First-principles data

When a (0001) slab of ZrNF (zirconium nitride fluoride) (R3̄m, no. 166) is calculated with r2SCAN+rVV10, the surface energy is 0.66 J/m2.
When a (203) slab of FeAl₃Sb₄ (iron aluminum antimonide) (P4̄m2, no. 115) is calculated with r²SCAN (remark: may be polar), the surface energy is 0.66 J/m2.
We ran r²SCAN on a (211) slab of Ti₄Re₂O (titanium rhenium oxide) (Fd3̄m, no. 227) and found that its surface energy is 2.40 J/m2.
We ran r²SCAN on the (110) cubic spinel zinc orthogermanate surface and found that its surface energy is 1.21 J/m2.